Simulation summary

Within r2SCAN shifted to the HSE06 gap, Ac2PaPuN6 [P21/c] is found to have a refractive index at 589 nm (at 10° from a) of 3.61, a refractive index at 589 nm (along b) of 3.62 and a refractive index at 589 nm (nearly perpendicular to the ab plane) of 3.67.
monoclinic Cs2MoCl4F2 [C2/m, #12] was studied in r2SCAN+U+rVV10 shifted to the HSE06 gap, where its refractive index at 589 nm (at 9° from a) equals 1.71, its refractive index at 589 nm (along b) equals 1.80 and its refractive index at 589 nm (nearly perpendicular to the ab plane) equals 1.88.